We ran DFT-r2SCAN on ordered GaAs0.25P0.75 (Amm2, No. 38) and found that its calculated electronic band gap is 1.16 eV. Measurements on GaAs0.25P0.75 (alloy, F-43m) find a band gap of 2.12 eV (300 K, indirect, single-crystal epitaxial film, optical measurement). When CuAgBa2As2 (P-6m2, No. 187) is calculated with DFT-r2SCAN, the calculated electronic band gap is 0.17 eV. We ran DFT-r2SCAN on Fe2GdSi2 (I4/mmm, No. 139) (remark: doubtful) and found that its atomic volume is 15.1 Å3/atom. We ran DFT-PBEsol on MgTaRu2 (Fm-3m) and found that its incompressibility is 217 GPa.